First-principles data

| formula | space group | functional | valence-band spin splitting Δv [meV] | valence-band spin-splitting coefficient α [eV Å] | SOC-induced conduction-band spin splitting [meV] | spin-splitting parameter α of the conduction band [eV Å] |
|---|---|---|---|---|---|---|
| C5H5N5O | P21/c | r2SCAN + SOC | 0.00 | 0.00 | 0.00 | 0.00 |